First-principles data

* a-InGaZnO₄ cooled at a rate of 270 × 10¹² K/s, In atom (bonded to 6 O; 3.61 Å from the defect) at an O vacancy (charge 0; the missing O was bonded to 2 In, 1 Ga and 1 Zn; nearest metals Ga at 1.6 Å, In at 1.9 Å, Zn at 2.0 Å, In at 2.3 Å and In at 3.6 Å): HSE06 on r2SCAN geometries (remark: such values missed their lab check, which had only other elements; a learned potential made the glass) quadrupole coupling C_Q of ¹¹⁵In 113 MHz